HSE gives an O vacancy holding one H (charge 0; as H on metal; the missing O was bonded to 1 In, 1 Ga and 2 Zn; nearest metals Ga at 1.8 Å, Zn at 2.1 Å, In at 2.4 Å, Zn at 2.5 Å and Ga at 3.5 Å) in a-InGaZnO₄ obtained at a quenching rate of 3 K ps⁻¹ (remark: not checked against measurements; a learned potential made the glass; it may ionize in a larger cell) an energy relative to the mean of the two neighbouring charge states (positive if this form is never stable) of 0.85 eV.